{"compound": "Mn(PO4)F", "space_group": "P-1", "method": "r2SCAN+U", "mean phonon frequency (Mn) [cm-1]": 348, "mean phonon frequency (P) [cm-1]": 620, "mean phonon frequency (O) [cm-1]": 523, "mean phonon frequency (F) [cm-1]": 344}
{"compound": "YBiV2O8", "space_group": "I-4m2", "method": "r2SCAN", "largest Pockels coefficient [pm/V]": 4.83, "largest n3r [pm/V]": 42.9, "largest n3r over the permittivity along the field [pm/V]": 1.46}
{"compound": "Ba2CoSbO6", "space_group": "I4/mmm", "system": "at 600 K", "method": "r2SCAN+U", "lattice thermal conductivity (a) [W/(m K)]": 2.3, "lattice thermal conductivity (b) [W/(m K)]": 2.3, "lattice thermal conductivity (c) [W/(m K)]": 3.4}
{"compound": "Ca2PO3N", "space_group": "Pnma", "system": "Ca 2p core level, reference: calcium, in space group 225", "method": "r2SCAN", "binding energy from the valence band top [eV]": 345.29, "binding energy shift [eV]": -0.91, "initial state part of the shift [eV]": -3.49, "screening part of the shift [eV]": 2.58}